First-principles data

Within r²SCAN, vanadium aluminum carbide (P63/mmc) (MAX-phase structure, in tension along [2-1-10], other stresses relaxed) (remark: run without spin, though a magnetic state lies lower at the highest stress) is found to have a distance between the Al-Al neighbours that the load stretches most (at 12.5% tensile strain) of 3.245 Å, a distance between the Al-Al neighbours that the load stretches most (at 15% tensile strain) of 3.317 Å and a distance between the Al-Al neighbours that the load stretches most (at 17.5% tensile strain) of 3.389 Å. niobium trialuminide (I4/mmm) (D022 structure, under a constant hydrostatic pressure of 4 GPa, in tension along [001], other stresses relaxed, stress and strain counted from the hydrostatic state) was studied in r²SCAN, where its distance between the Al-Al neighbours that the load stretches most (at 0% tensile strain) equals 2.848 Å, its distance between the Al-Al neighbours that the load stretches most (at 1% tensile strain) equals 2.862 Å, its distance between the Al-Al neighbours that the load stretches most (at 2.5% tensile strain) equals 2.883 Å, its distance between the Al-Al neighbours that the load stretches most (at 5% tensile strain) equals 2.920 Å, its distance between the Al-Al neighbours that the load stretches most (at 7.5% tensile strain) equals 2.958 Å and its distance between the Al-Al neighbours that the load stretches most (at 10% tensile strain) equals 2.997 Å.